First-principles data

crystal  symmetry  system  functional  remark  result
Hf₂Ta₃B₆  Cmmm  -  r²SCAN  -  net spin moment 0.0 μB/atom
ordered ZnSe₀.₈S₀.₂  I4̄  -  G0W0@r2SCAN (with r2SCAN's spin-orbit coupling added)  -  calculated direct bandgap E_g,dir (G0W0 with SOC) 2.74 eV; smallest vertical gap minus band gap by single-shot GW including spin-orbit effects 0.00 eV
Ta₂MnAl₃  R3̄m  -  r²SCAN  -  density 9.05 g/cm³; decomposition energy (negative if stable) -38 meV per atom; cohesive energy 5.35 eV atom⁻¹; density of states at the Fermi level 0.50 per eV per atom
CuZn₂GaTe₄  I4̄2m  -  the study of doping limits (r2SCAN+rVV10, against HSE06's band edges)  -  n-type doping limit below the conduction band minimum 0.906 eV; p-type dopability limit above the valence band edge 0.04 eV
orthorhombic K₃SbS₄  -  neutral sulfur vacancy, at the S-rich extreme  r²SCAN  -  ΔE_f 1.0 eV
Ni₂SiTe₂  P6₃/mmc  -  r2SCAN+rVV10  -  net spin moment 0.0 μB/atom
Zr₂RuAl₃  P6₃/mmc  treated as non-magnetic  r²SCAN  -  volume per atom 17 Å³/atom
ZnV₂O₆(111)  C2/m  -  r²SCAN  -  surface energy γ 0.7 J m⁻²
HfZr₄O(100)  C2/c  -  r²SCAN  -  WF 3.6 eV
K₃GdBr₆  C2  -  r2SCAN+rVV10  -  bulk modulus B 9 GPa
SrMg₄Fe₃P₁₆O₄₈  P1̄  -  r2SCAN+U  -  rigidity modulus 37 GPa; Young modulus 94 GPa
HfZr₃N  Pmn2₁  -  r²SCAN  -  rigidity modulus 64 GPa; Young modulus 165 GPa
GaAl₂N₃  Cm  -  a search for surface states (r2SCAN)  -  calculated band gap narrowing due to unoccupied surface states 0.73 eV; calculated in-gap extent of occupied surface states above the bulk VBM 0.37 eV; calculated energy range of the band gap covered by surface states 1.10 eV
Fe₂Be₃B  P6₃/mmc  -  r²SCAN  -  density 5.10 g/cm³; decomposition energy (negative if stable) 16 meV per atom; cohesive energy 4.72 eV atom⁻¹; density of states at the Fermi level 0.25 per eV per atom
GdRhTe  F4̄3m  -  r²SCAN  -  net spin moment 2.3 μB/atom
PbGa₂I₆  R3  -  r2SCAN+rVV10  -  bulk modulus B 11 GPa
Bi₃AsTe₃  R3m  -  HSE06+D3  -  calculated E_gap 0.1 eV
TlTeS  P2₁/c  carriers: holes  HSE  -  HSE06 hole effective mass along the lightest direction 0.24 m0; largest principal hole effective mass (HSE06) 0.53 m0; assured HSE06 hole DOS effective mass 0.33 m0; N_v*K* for holes (HSE06) 1.0; assured hole complexity factor calculated with the HSE06 hybrid functional 1.0; minimum same-k energy spacing between the topmost valence band and the next near the valence band maximum in HSE06 0.40 eV
NiGeF6  R-3  neutral Ge vacancy, Ge-rich  r²SCAN  -  ΔE_f 13.7 eV
AlTaO₄  Pbcn  interstitial silver  r2SCAN, against HSE06's band edges  -  defect donor level below the conduction band edge 0.61 eV; distance of the deepest charge transition level from the closer band edge 2.05 eV
VNi6Ge  P4/mmm  -  r²SCAN  -  particle elongation (Gibbs–Wulff construction) 1; flatness of the equilibrium crystal shape 1.11; Wulff-averaged surface energy 2.105 J m⁻²; E_form (5 nm NP) -0.035 eV atom⁻¹; sphericity (Wulff construction) 0.92
ScHf₃N₄  Pm3̄m  interstitial iron  r²SCAN  sensitive to the k-mesh  E_bind (single Fe interstitial) -7.07 eV
HfTe₂  P3̄m1  -  optB86b-vdW  -  volume per atom 30 Å³/atom
Hf₂S(101̄1)  P6₃/mmc  -  r2SCAN+rVV10  -  surface energy γ 2.2 J m⁻²